Relaxed structures from a DFT study of CH4 adsorbed on bare amorphous HfO2

They can include metastable forms and reference structures, such as a clean host or a free molecule. Learned potentials proposed many of the starting structures, and made any amorphous part.

A slab (CH10Hf28O59), relaxed in r2SCAN+rVV10 with the first 49 atoms held:
98
Lattice="11.0452 0 0 -0.3012 10.8186 0 0 0 28" pbc="T T F"
H 3.936 6.808 5
O 4.146 7.473 5.655
H 0.503 1.544 6.021
H 2.618 3.776 6.006
O 1.034 0.885 6.479
O 1.971 3.436 6.627
H 6.892 8.544 6.691
O 1.544 9.102 6.869
O 9.528 8.735 7.066
Hf 3.057 7.979 7.209
H 4.377 10.627 7.22
O 2.018 6.307 7.3
O 4.565 9.685 7.311
O 6.901 8.257 7.61
Hf -0.088 9.996 7.559
O 10.165 4.413 7.75
Hf 2.333 1.742 7.914
O 4.261 1.958 7.916
Hf 1.026 4.792 7.981
H 6.879 6.044 7.958
O 9.872 0.572 8.287
O 6.962 5.309 8.578
O 7.571 2.533 8.751
Hf 8.725 8.243 8.782
O 1.72 0.124 8.932
Hf 5.617 9.168 9.042
O 1.548 3.061 9.13
Hf 8.717 4.309 9.109
O 3.958 7.954 9.117
Hf 5.618 2.347 9.356
O 9.403 6.454 9.389
O 10.53 9.066 9.431
O 5.564 0.263 9.567
Hf 8.797 1.012 9.78
O 7.66 9.826 9.836
O 0.983 5.385 9.872
O 5.046 4.194 9.951
O 6.887 7.56 9.973
O 9.74 2.813 10.215
Hf 6.206 5.764 10.69
O 1.466 8.172 10.661
Hf 0.733 10.249 10.7
Hf -0.152 6.857 10.828
Hf 0.517 3.438 10.92
O 7.726 4.499 10.956
O 4.279 2.079 11.061
O 6.846 1.814 11.203
Hf 3.387 7.977 11.179
O 5.192 9.052 11.168
O 9.951 0.185 11.29
O 4.149 6.13 11.333
O 0.995 1.499 11.38
O 2.827 10.185 11.494
Hf 5.104 0.281 11.631
O 10.298 5.053 11.603
Hf 3.985 3.958 11.729
Hf 7.38 8.726 11.75
O 9.423 8.084 11.85
O 2.01 4.159 12.171
O 6.755 6.897 12.413
Hf 7.418 3.094 12.645
O 5.734 4.433 12.633
O 6.661 10.443 12.579
O 0.478 9.924 12.771
O 0.501 6.813 12.915
Hf 10.75 1.04 13.031
O -0.071 3.131 13.188
O 3.06 8.128 13.271
O 8.752 1.662 13.406
O 4.438 0.292 13.511
O 3.778 2.928 13.546
Hf 10.331 5.122 13.588
O 8.354 4.698 13.703
Hf 10.238 8.575 13.804
O 7.914 8.668 13.943
Hf 2.319 10.181 13.91
Hf 1.912 3.329 14.041
O 1.543 1.279 14.125
O 6.282 2.476 14.198
Hf 7.537 6.526 14.202
Hf 1.986 6.812 14.332
Hf 7.634 10.782 14.272
O 9.669 10.448 14.447
O 3.352 5.261 14.459
O 9.548 6.776 14.624
Hf 5.056 4.167 14.772
O 0.867 4.971 14.848
O 0.981 8.499 14.904
Hf 4.908 1.071 15.321
O 6.214 5.734 15.345
O 6.622 0.134 15.691
O 3.097 10.619 15.677
H 3.644 7.56 15.905
O 4.475 2.861 16.131
H 2.245 6.657 16.72
C 3.079 7.367 16.826
H 2.7 8.313 17.199
H 3.786 6.9 17.508

A slab (CH10Hf28O59), relaxed in r2SCAN+rVV10 with the first 49 atoms held:
98
Lattice="11.0452 0 0 -0.3012 10.8186 0 0 0 28" pbc="T T F"
H 3.936 6.808 5
O 4.146 7.473 5.655
H 0.503 1.544 6.021
H 2.618 3.776 6.006
O 1.034 0.885 6.479
O 1.971 3.436 6.627
H 6.892 8.544 6.691
O 1.544 9.102 6.869
O 9.528 8.735 7.066
Hf 3.057 7.979 7.209
H 4.377 10.627 7.22
O 2.018 6.307 7.3
O 4.565 9.685 7.311
O 6.901 8.257 7.61
Hf -0.088 9.996 7.559
O 10.165 4.413 7.75
Hf 2.333 1.742 7.914
O 4.261 1.958 7.916
Hf 1.026 4.792 7.981
H 6.879 6.044 7.958
O 9.872 0.572 8.287
O 6.962 5.309 8.578
O 7.571 2.533 8.751
Hf 8.725 8.243 8.782
O 1.72 0.124 8.932
Hf 5.617 9.168 9.042
O 1.548 3.061 9.13
Hf 8.717 4.309 9.109
O 3.958 7.954 9.117
Hf 5.618 2.347 9.356
O 9.403 6.454 9.389
O 10.53 9.066 9.431
O 5.564 0.263 9.567
Hf 8.797 1.012 9.78
O 7.66 9.826 9.836
O 0.983 5.385 9.872
O 5.046 4.194 9.951
O 6.887 7.56 9.973
O 9.74 2.813 10.215
Hf 6.206 5.764 10.69
O 1.466 8.172 10.661
Hf 0.733 10.249 10.7
Hf -0.152 6.857 10.828
Hf 0.517 3.438 10.92
O 7.726 4.499 10.956
O 4.279 2.079 11.061
O 6.846 1.814 11.203
Hf 3.387 7.977 11.179
O 5.192 9.052 11.168
O 9.951 0.174 11.288
O 4.136 6.123 11.341
O 0.987 1.498 11.369
O 2.83 10.192 11.494
Hf 5.112 0.28 11.63
O 10.292 5.046 11.588
Hf 3.978 3.95 11.74
Hf 7.38 8.725 11.749
O 9.42 8.082 11.851
O 2.004 4.162 12.204
O 6.747 6.899 12.414
Hf 7.409 3.091 12.649
O 5.721 4.436 12.644
O 6.664 10.44 12.579
O 0.485 9.903 12.775
O 0.488 6.821 12.887
Hf 10.747 1.031 13.021
O -0.082 3.122 13.203
O 3.059 8.138 13.261
O 8.752 1.658 13.402
O 4.448 0.31 13.508
O 3.756 2.968 13.602
Hf 10.31 5.116 13.568
O 8.339 4.694 13.704
Hf 10.239 8.569 13.804
O 7.925 8.67 13.939
Hf 2.345 10.195 13.899
O 1.544 1.26 14.077
Hf 1.88 3.318 14.097
O 6.273 2.459 14.177
Hf 7.536 6.53 14.202
Hf 1.964 6.803 14.285
Hf 7.643 10.778 14.27
O 9.679 10.445 14.45
O 3.35 5.305 14.621
O 9.546 6.771 14.611
Hf 5.059 4.188 14.81
O 0.84 5.006 14.808
O 0.994 8.439 14.935
Hf 4.945 1.085 15.328
O 6.241 5.735 15.362
O 6.641 0.124 15.695
O 3.088 10.673 15.666
H 1.568 2.02 16.237
O 4.607 2.864 16.186
H 2.178 3.706 16.652
C 1.586 2.841 16.964
H 0.573 3.154 17.205
H 2.089 2.436 17.839

A slab (CH10Hf28O59), relaxed in r2SCAN+rVV10 with the first 49 atoms held:
98
Lattice="11.0452 0 0 -0.3012 10.8186 0 0 0 28" pbc="T T F"
H 3.936 6.808 5
O 4.146 7.473 5.655
H 0.503 1.544 6.021
H 2.618 3.776 6.006
O 1.034 0.885 6.479
O 1.971 3.436 6.627
H 6.892 8.544 6.691
O 1.544 9.102 6.869
O 9.528 8.735 7.066
Hf 3.057 7.979 7.209
H 4.377 10.627 7.22
O 2.018 6.307 7.3
O 4.565 9.685 7.311
O 6.901 8.257 7.61
Hf -0.088 9.996 7.559
O 10.165 4.413 7.75
Hf 2.333 1.742 7.914
O 4.261 1.958 7.916
Hf 1.026 4.792 7.981
H 6.879 6.044 7.958
O 9.872 0.572 8.287
O 6.962 5.309 8.578
O 7.571 2.533 8.751
Hf 8.725 8.243 8.782
O 1.72 0.124 8.932
Hf 5.617 9.168 9.042
O 1.548 3.061 9.13
Hf 8.717 4.309 9.109
O 3.958 7.954 9.117
Hf 5.618 2.347 9.356
O 9.403 6.454 9.389
O 10.53 9.066 9.431
O 5.564 0.263 9.567
Hf 8.797 1.012 9.78
O 7.66 9.826 9.836
O 0.983 5.385 9.872
O 5.046 4.194 9.951
O 6.887 7.56 9.973
O 9.74 2.813 10.215
Hf 6.206 5.764 10.69
O 1.466 8.172 10.661
Hf 0.733 10.249 10.7
Hf -0.152 6.857 10.828
Hf 0.517 3.438 10.92
O 7.726 4.499 10.956
O 4.279 2.079 11.061
O 6.846 1.814 11.203
Hf 3.387 7.977 11.179
O 5.192 9.052 11.168
O 9.951 0.185 11.29
O 4.149 6.13 11.333
O 0.995 1.499 11.381
O 2.827 10.185 11.493
Hf 5.102 0.281 11.631
O 10.298 5.054 11.603
Hf 3.985 3.958 11.729
Hf 7.379 8.726 11.75
O 9.423 8.085 11.851
O 2.01 4.158 12.17
O 6.755 6.897 12.413
Hf 7.418 3.094 12.644
O 5.734 4.433 12.633
O 6.66 10.443 12.579
O 0.478 9.924 12.771
O 0.5 6.814 12.916
Hf 10.75 1.04 13.031
O -0.071 3.132 13.188
O 3.06 8.128 13.271
O 8.752 1.662 13.406
O 4.438 0.29 13.512
O 3.778 2.926 13.546
Hf 10.331 5.123 13.589
O 8.353 4.699 13.704
Hf 10.237 8.575 13.803
O 7.914 8.668 13.943
Hf 2.318 10.181 13.912
Hf 1.912 3.33 14.041
O 1.542 1.279 14.125
O 6.282 2.476 14.198
Hf 7.536 6.527 14.202
Hf 1.986 6.812 14.331
Hf 7.633 10.783 14.272
O 9.668 10.448 14.447
O 3.35 5.258 14.453
O 9.548 6.776 14.625
Hf 5.057 4.166 14.771
O 0.867 4.972 14.847
O 0.982 8.5 14.904
Hf 4.908 1.072 15.321
O 6.211 5.737 15.344
O 6.621 0.134 15.691
O 3.097 10.62 15.678
H 3.668 7.521 15.914
O 4.477 2.862 16.132
H 2.252 6.639 16.722
C 3.073 7.364 16.824
H 2.681 8.319 17.155
H 3.763 6.924 17.541
